Simulation summary

With r2SCAN+rVV10, we obtain for La₄SnPSe₂ (space group #10) an elastic constant C46 of 20.2 GPa. With DFT-r2SCAN, we obtain for CaMg₁₁Zn (space group #12) (remark: metallic, and in good metals electrons carry most of the heat) a Pugh's ductility index (B/G) of 1.51, a longitudinal sound velocity of 5.96 km s⁻¹, a v_t of 3.53 km s⁻¹, an average elastic wave velocity v_m of 3.91 km s⁻¹, a T_D of 408 K and a minimum lattice thermal conductivity of 0.89 W/(m·K).